Formula	Symmetry	Method	Calculated band gap [eV]
Li4GeO4	P-43m	r2SCANh	5.97
LiBa₂AuSb₂	P6̄m2, #187	HSE06	0.11
YGa	I4₁/amd, #141	r2SCAN	0.00
ThTa₂N₄	Cmcm, #63	r2SCAN	0.00